When the (001) face of orthorhombic InSbS$_3$ (space group Pnma) (S-terminated, with Sb beneath) is calculated with r2SCAN+rVV10, the specific surface energy is 0.21 J m⁻².
We ran r2SCAN on the (001) face of triclinic lanthanum hypophosphite (space group P$\bar{1}$) (H$_2$P-terminated, with O beneath) and found that its specific surface energy is 0.20 J m⁻².
We ran r2SCAN+rVV10 on the (001) surface of Cd2SeS (space group I-42d) (ending in half a plane of Cd over SeS) and found that its specific surface energy is 0.65 J m⁻².
When the (100) surface of rock-salt CaTe (space group Fm-3m) (ending in CaTe over CaTe) is calculated with r2SCAN+rVV10, the specific surface energy is 0.46 J m⁻².
When the (10$\bar{1}$) face of monoclinic Ba$_2$GaSnAs (space group P2$_1$/m) (Sn-terminated, with Ba beneath) is calculated with r2SCAN+rVV10, the specific surface energy is 0.52 J m⁻².
When the (112) surface of La2Pd3AlSi4 (space group P-4m2) (ending in Pd over Si) is calculated with r2SCAN, the specific surface energy is 1.17 J m⁻².
We ran r2SCAN on the (010) face of monoclinic Ga$_2$Ge$_2$O$_7$ (space group C2/m) (Ga-terminated, with 2 O beneath) and found that its specific surface energy is 0.92 J m⁻².
When the (110) face of tetragonal Li$_5$La$_5$Si$_4$N$_{12}$ (space group P$\bar{4}$b2) (terminated by half a plane of La$_4$N$_4$, with N beneath) is calculated with r2SCAN, the specific surface energy is 1.29 J m⁻².